Simulation summary

We ran HISS on an O vacancy with added 2 F near the interface of amorphous SiO2 on amorphous InGaZnO4 (0.7 Å into the amorphous InGaZnO4 from interface 2) (remark: one site in one model; a lower structure may be missing; not checked against measurements) and found that its total binding energy with respect to 2 isolated F atoms (positive = stable), Fermi level at the a-InGaZnO$_4$ valence band edge is 2.96 eV, its total detachment energy of 2 F to free atoms, Fermi level at midgap of amorphous InGaZnO$_4$ is 6.52 eV and its energy released on binding 2 free F atoms, for E$_F$ = E$_{CBM}$ of amorphous InGaZnO$_4$ is 10.07 eV.
When missing O atom with 2 F atoms added, near the boundary of amorphous Al$_2$O$_3$ on amorphous InGaZnO$_4$ (z = 0.4 Å into amorphous Al$_2$O$_3$, with z = 0 at interface 2) is calculated with HISS (remark: one site in one model; includes a wider rearrangement of the stack; an unsure charge correction; a lower structure may be missing; not checked against measurements), the total binding energy with respect to 2 isolated F atoms (positive = stable), Fermi level at the a-InGaZnO$_4$ valence band edge is 3.15 eV, the total detachment energy of 2 F to free atoms, Fermi level at midgap of amorphous InGaZnO$_4$ is 6.70 eV and the energy released on binding 2 free F atoms, for E$_F$ = E$_{CBM}$ of amorphous InGaZnO$_4$ is 10.26 eV.
When the oxygen vacancy complexed with 2 F in the vicinity of the interface of amorphous Al$_2$O$_3$ with bixbyite-type In$_2$O$_3$(001) (z = 5.2 Å into amorphous Al$_2$O$_3$, with z = 0 at interface 1) is calculated with HISS (remark: one site in one model; a nearby site is lower; a lower state of another sort isn't counted; a lower structure may be missing; not checked against measurements), the binding energy (positive if bound) relative to 2 free F atoms (Fermi level at the VBM of bixbyite In2O3) is 4.52 eV and the binding energy (positive if bound) relative to 2 free F atoms (Fermi level at mid-gap of bixbyite In2O3) is 8.07 eV.
We ran r²SCAN on missing O atom with 2 F atoms added, near the boundary of amorphous Al$_2$O$_3$ on amorphous InGaZn$_4$O$_7$ (z = 0.7 Å into amorphous Al$_2$O$_3$, with z = 0 at interface 1) (remark: one site in one model; includes a wider rearrangement of the stack; not checked against measurements) and found that its E$_B$ (positive = exothermic binding) from 2 atomic F, same charge 0 on both sides of the reaction is 10.97 eV.
When an O vacancy with added 2 F near the interface of amorphous HfO2 on amorphous InGa3Zn2O8 (1.4 Å into the amorphous InGa3Zn2O8 from interface 1) is calculated with HSE (remark: one site in one model; includes a wider rearrangement of the stack; not checked against measurements), the E$_B$ (positive = exothermic binding) from 2 atomic F, same charge 0 on both sides of the reaction is 8.45 eV.
When missing O atom with 2 F atoms added, near the boundary of amorphous Al$_2$O$_3$ on amorphous In$_3$GaZn$_2$O$_8$ (z = 6.7 Å into amorphous In$_3$GaZn$_2$O$_8$, with z = 0 at interface 2) is calculated with HSE (remark: one site in one model; not checked against measurements), the E$_B$ (positive = exothermic binding) from 2 atomic F, same charge 0 on both sides of the reaction is 8.49 eV.
When missing O atom with 2 F atoms added, near the boundary of amorphous HfO$_2$ on amorphous SiO$_2$ (z = 1.2 Å into amorphous HfO$_2$, with z = 0 at interface 1) is calculated with r²SCAN (remark: one site in one model; a nearby site is lower; a lower state of another sort isn't counted; a lower structure may be missing; includes a wider rearrangement of the stack; not checked against measurements), the total binding energy with respect to 2 isolated F atoms (positive = stable), Fermi level at the a-HfO$_2$ valence band edge is 6.48 eV and the total detachment energy of 2 F to free atoms, Fermi level at midgap of amorphous HfO$_2$ is 10.93 eV.
When missing O atom with 2 F atoms added, near the boundary of amorphous HfO$_2$ on amorphous In$_2$O$_3$ (z = 5.4 Å into amorphous HfO$_2$, with z = 0 at interface 1) is calculated with r²SCAN (remark: one site in one model; not checked against measurements), the E$_B$ (positive = exothermic binding) from 2 atomic F, same charge 0 on both sides of the reaction is 12.47 eV.
We ran HISS on an O vacancy with added 2 F near the interface of Si4O5N2 on Si(001) (z = 0.3 Å into amorphous Si$_4$O$_5$N$_2$, with z = 0 at interface 1) (remark: one site in one model; not checked against measurements) and found that its E$_B$ (positive = exothermic binding) from 2 atomic F, same charge 0 on both sides of the reaction is 10.13 eV, its binding energy (positive if bound) relative to 2 free F atoms (Fermi level at the VBM of Si) is 10.13 eV, its binding energy (positive if bound) relative to 2 free F atoms (Fermi level at mid-gap of Si) is 10.13 eV and its binding energy (positive if bound) relative to 2 free F atoms (Fermi level at the CBM of Si) is 10.13 eV.
When missing O atom with 2 F atoms added, near the boundary of amorphous HfO$_2$ on amorphous InGaZnO$_4$ (z = 6.3 Å into amorphous InGaZnO$_4$, with z = 0 at interface 1) is calculated with r²SCAN (remark: one site in one model; includes a wider rearrangement of the stack; not checked against measurements), the E$_B$ (positive = exothermic binding) from 2 atomic F, same charge 0 on both sides of the reaction is 9.26 eV.
When an N vacancy with added 2 F near the interface of Si3N4 on Si(001) (0.1 Å into the Si from interface 1) is calculated with r²SCAN (remark: one site in one model; not checked against measurements), the E$_B$ (positive = exothermic binding) from 2 atomic F, same charge +1 on both sides of the reaction is 11.52 eV, the E$_B$ (positive = exothermic binding) from 2 atomic F, same charge 0 on both sides of the reaction is 11.21 eV, the E$_B$ (positive = exothermic binding) from 2 atomic F, same charge -1 on both sides of the reaction is 10.74 eV, the binding energy (positive if bound) relative to 2 free F atoms (Fermi level at the VBM of Si) is 11.52 eV, the binding energy (positive if bound) relative to 2 free F atoms (Fermi level at mid-gap of Si) is 11.24 eV and the binding energy (positive if bound) relative to 2 free F atoms (Fermi level at the CBM of Si) is 11.01 eV.
When missing O atom with 2 F atoms added, near the boundary of amorphous HfO$_2$ on amorphous In$_3$GaZn$_2$O$_8$ (z = 0.5 Å into amorphous In$_3$GaZn$_2$O$_8$, with z = 0 at interface 1) is calculated with HSE (remark: one site in one model; not checked against measurements), the E$_B$ (positive = exothermic binding) from 2 atomic F, same charge 0 on both sides of the reaction is 9.56 eV and the energy released on binding 2 free F atoms, for E$_F$ = E$_{CBM}$ of amorphous In$_3$GaZn$_2$O$_8$ is 9.56 eV.
When missing O atom with 2 F atoms added, near the boundary of amorphous HfO$_2$ on amorphous InGaZn$_4$O$_7$ (z = 0.9 Å into amorphous InGaZn$_4$O$_7$, with z = 0 at interface 2) is calculated with HISS (remark: one site in one model; a nearby site is lower; a lower state of another sort isn't counted; a lower structure may be missing; not checked against measurements), the total binding energy with respect to 2 isolated F atoms (positive = stable), Fermi level at the a-InGaZn$_4$O$_7$ valence band edge is 5.42 eV and the total detachment energy of 2 F to free atoms, Fermi level at midgap of amorphous InGaZn$_4$O$_7$ is 8.82 eV.